Simulation summary

adsorbed SiH2 on the NH-terminated TiN(111) surface, with NH groups occupying all of the next N positions, molecularly adsorbed at 1.08 per nm² by vdW-DF2 (remark: an idealized termination) -> minimum Si-N distance between adsorbate Si and surface N 1.76 Å